Simulation summary

NbRuAl2 (I-4m2), (100) surface, 7.9 Å film
functional: DFT-PBEsol
near-Fermi-level density of states (DOS, window half-width ≈ 0.2 eV): 0.421 states/eV per atom